First-principles data

α-quartz SiO2 [P3221], -1% biaxial strain in the (0001) plane by non-SCC DFTB (tight binding) -> E(ε) − E(0) 0.614 meV/atom, average in-plane stress (σxx + σyy)/2 (tensile > 0) -0.805 GPa
WSTe [P-6m2], at a pressure of 1.5 GPa by optB88-vdW -> mean atomic volume 22 A^3/atom
CdSnSbBi [Pmm2] by LDA -> density of electronic states g(E) within roughly 0.2 eV on either side of the Fermi level 0.461 states/eV per atom, avg. Fermi velocity vF 6.935 10⁵ m/s
GaZn [P-6m2], constrained to the CdZn lattice by r2SCAN+D3(BJ) (remark: doubtful) -> avg. Fermi velocity vF 15.33 10⁵ m/s
CdGeAs2 [Amm2], +1% biaxial strain in the (001) plane by PBE -> mean atomic volume 27 A^3/atom
ordered PbS0.5Se0.5 [Imma] by LDA (remark: doubtful: it includes the strain energy of another functional's geometry) -> relative energy vs. Pmm2 ordering -8.012 meV/atom
VAlB4 [Pmmm] by MACE-MPA-0 (machine-learned potential) (remark: without LO-TO splitting) -> ω_max(Γ) 862 cm⁻¹
rock salt hafnium nitride, (001) plane strained biaxially by -0.5% by LDA+SOC -> density of electronic states g(E) within roughly 0.2 eV on either side of the Fermi level 0.296 states/eV per atom, avg. Fermi velocity vF 10.86 10⁵ m/s
ordered MoS0.5Se1.5, 2D slab, uniaxial Δa/a0 = -1.5%, with a the shortest lattice vector by PBE -> E(ε) − E(0) 2.460 meV/atom, σ2D (uniaxial, tensile positive) -1.710 N/m
Pt2AuAg [P2/m], sheared by +5.4% between the [010] and [001] axes by PBEsol -> theoretical electronic band gap 0.0 eV
BiSb5Se2Te7, 2D slab by r2SCAN -> a-axis lattice constant 4.253 Å, cell length b 22.16 Å, nearest-neighbor distance averaged over all atoms 2.963 Å, thickness between the outermost atoms 7.503 Å
Hf4CN [P2/c] by SevenNet-0 (machine-learned potential) (remark: without LO-TO splitting) -> ω_max(Γ) 567 cm⁻¹
LaLuF6 [P2/m] by optB88-vdW -> ΔHf -4.3 eV per atom
ordered MnSe0.5Te0.5 [P3m1] by PBE (remark: not the ground state) -> mean atomic volume 29 A^3/atom
MgFeO2 [Pmmm], (001) plane strained biaxially by +0.5% by PBEsol -> magnetic moment 0.0 μB per atom
B-tantalum pentoxide by mBJ (remark: doubtful) -> harmonic average of the effective mass of holes over crystal directions 3.810 m_0